## luzonite Ga0.75Al0.25As, substitutional vanadium impurity at the Al site, ordered alloy
DFT (r2SCAN) results
d_min(V–As), q = 0: 2.47 Å
off-center displacement of V (charge state 0): 0.01 Å
d_min(V–As), q = -1: 2.48 Å
off-center displacement of V (charge state -1): 0.15 Å